Calculated properties

## SnLi2K2Te4 (Fmm2, no. 42), (001)-plane biaxial strain: +3.6%, cell clamped out of plane
DFT-LDA results
calculated lowest direct band-gap energy E_dir: 1.231 eV